Calculations on polar orthorhombic (Pca21) Hf0.5Zr0.5O2 with Gd on 12.5% of the cation sites and compensating vacancies on 3.12% of the O sites ((111) film at +2% biaxial strain, one quasi-random Hf14Zr14Gd4O62 cell, single domain, axis 1 the long one and 3 along the polarization as counted from fluorite) with r2SCAN+rVV10 (remark: the polar phase is strongly distorted; functionals disagree widely) yield a clamped-ion contribution to the piezoelectric constant e33 of 0.47 C/m² and an ion-relaxation contribution to e33 of -0.91 C/m².

With HSE06, we obtain for a Co-on-Si substitution in 4H-silicon carbide in #186 (at the 2b Wyckoff position with 4 C nearest neighbours, average distance 1.89 Å) (remark: less sure for a partly filled d or f shell; the host's gap may be too narrow; this method missed its lab check) a (+1/0) defect level above the top of the valence band of 0.87 eV, a (+1/0) defect level below the bottom of the conduction band of 2.27 eV, a (0/-1) defect level above the top of the valence band of 1.17 eV, a (0/-1) defect level below the bottom of the conduction band of 1.97 eV, a (-1/-2) defect level above the top of the valence band of 1.84 eV and a (-1/-2) defect level below the bottom of the conduction band of 1.30 eV.

With HSE06 on r2SCAN geometries, we obtain for an O atom (bonded to 4 In; 3.99 Å from the defect) at an O vacancy (charge +2; the missing O was bonded to 3 In and 1 Zn; nearest metals Zn at 2.1 Å, In at 2.2 Å, In at 2.8 Å, In at 2.9 Å and Ga at 3.1 Å) in amorphous InGaZnO_x (In/Ga/Zn molar ratio 2/1/1) (remark: such values missed their lab check; a learned potential made the glass; includes a lasting rearrangement of the glass) a nuclear quadrupole coupling constant C_Q of ¹⁷O of -1.36 MHz.

With rev-vdW-DF2//r2SCAN+rVV10, we obtain for the reaction PH3(g) → PH2* + H* (dissociative adsorption; PH2 goes to the Ga rest atom and H to the Ga adatom) at an adatom and the nearest rest atom (bare Ga and bare Ga) on clean GaN(0001)-(2×2) surface with Ga adatoms (surface supercell of 1.05 nm²) (remark: r2SCAN+rVV10 missed its lab check on barriers) an energy barrier measured from the adsorbed state of 0.67 eV, an energy of the transition state above the separated reactants of -0.40 eV and an Ea,rev of 1.05 eV.

With RPBE//r2SCAN+rVV10, we obtain for the reaction AlMe3 → AlMe2* + Me* (dissociative adsorption) on bare Mo(110) (1.12 nm² cell) (remark: not checked against measurements) a ΔE_ads before reaction (negative if bound) of -0.56 eV and a reaction energy from separated reactants to product of -1.15 eV.

With r2SCAN, we obtain for a free-standing 0.69 nm thick (111) film of Al in Fm-3m (3 atomic layers, with 7.3 N atoms/nm² adsorbed in an ordered layer on the top face, 300 K, current along [10-1]) (remark: not checked against measurements) a conductance per unit width in the ballistic limit (Fermi energy shifted by -0.2 eV) of 7.40 G₀/nm, a conductance per unit width in the ballistic limit (Fermi energy shifted by -0.1 eV) of 7.28 G₀/nm, a conductance per unit width in the ballistic limit (Fermi energy shifted by +0.1 eV) of 6.46 G₀/nm and a conductance per unit width in the ballistic limit (Fermi energy shifted by +0.2 eV) of 6.94 G₀/nm.

With PBE0-D3(BJ)//ωB97X-D3(BJ), we obtain for dissociative electron ionisation of an isolated LuH3 molecule into LuH2⁺, atomic hydrogen and 2 outgoing electrons (remark: not checked against measurements) a thermochemical threshold at 0 K of 9.37 eV.

Calculations on gaseous Nb(O)Me (name: methyloxoniobium) with binary-encounter-Bethe (BEB) theory on Hartree-Fock orbitals with an ωB97M-V threshold (remark: not checked against measurements; Hartree-Fock's electronic state may differ from DFT's) yield a total electron-impact ionization cross section at 8 eV of 0.116 Å², a total electron-impact ionization cross section at 10 eV of 0.466 Å², a total electron-impact ionization cross section at 12 eV of 1.00 Å², a total electron-impact ionization cross section at 15 eV of 2.09 Å², a total electron-impact ionization cross section at 20 eV of 4.29 Å² and a total electron-impact ionization cross section at 30 eV of 7.01 Å².